DFT results

Compound, Space group, Functional, Remark, Debye temperature from elastic constants [K]
Zn3CaBa2O3S3, R3, optPBE-vdW, -, 295.9
HgMgTe2, I-42d, HSE, -, 161.4
Hf2CN4, P-3m1, LDA, -, 279.4
Zn2SeTe, Pmmn, GGA-PBEsol, -, 269.1
Cd7S4Te3, Imm2, PET-MAD-S 1.6 (machine-learned potential), -, 179.4
Zr3WSi3Ge, Pm, GGA-PBEsol, -, 422.2
Ba4CaS5, I4/mmm, GGA-PBEsol, -, 272.1
HfSc2N2, Immm, GGA-PBEsol, -, 541.1
MgLa2Zn, P4/mmm, vdW-DF2, -, 212.7
K3CsS2, P-4m2, GGA-PBEsol, -, 175.7
SnBa2Te3, P-3m1, GGA-PBEsol, -, 180.3
Na2SbO3F, I4mm, GGA-PBEsol, -, 451.2
K2MnH5, P4/mmm, PET-OMat-S (machine-learned potential), not the ground state, 402.6
AgBS2, I-42d, GGA-PBEsol, -, 299.6
ZnAg2O2, Ibam, GGA-PBEsol, -, 188.7
PtHfBa2O6, Fm-3m, MACE-MPA-0 (machine-learned potential), -, 426.0